According to r²SCAN, Ge on La's site next to interstitial H in hexagonal La2O3 (P-3m1) (charge +2) has a net Bader charge of one lanthanum atom located 3.3 Å from the centre of the defect of 2.12 e, a net Bader charge of one oxygen atom located 3.5 Å from the centre of the defect of -1.40 e, a net Bader charge of one lanthanum atom located 3.5 Å from the centre of the defect of 2.11 e, a net Bader charge of one lanthanum atom located 3.6 Å from the centre of the defect of 2.12 e, a net Bader charge of one oxygen atom located 3.6 Å from the centre of the defect of -1.36 e and a net Bader charge of one oxygen atom located 3.7 Å from the centre of the defect of -1.36 e.

According to r²SCAN, La interstitial in a-Y2Si2O7 (q = +1, ensemble mean over amorphous models, lowest-energy site in each) (remark: a learned potential made the glass) has a Bader partial charge of lanthanum of 2.20 e and a M_tot of 0.0 μB.

At the r²SCAN level, La interstitial in a-Zr41Si11N48 (initially placed in the largest voids and relaxed, averaged over sites) (remark: a learned potential made the glass) shows a net atomic charge of La at its resting site from Bader analysis of 1.57 e, a V_B(La), relaxed site of 21.3 Å3, a local moment on the La atom at its resting site of 0 μB and a d_min(La–X) at rest, X = any neighbouring atom of 2.38 angstrom.

At the r²SCAN level, an added La atom in Ta4N5 (I4/m) (in a Ta site, the original Ta pushed off it) shows a partial charge on lanthanum from Bader analysis of 1.64 e, a magnetic moment on the La atom of 0 μB, a V_rel of 23.4 Å3 and a minimum La-N distance of 2.33 angstrom.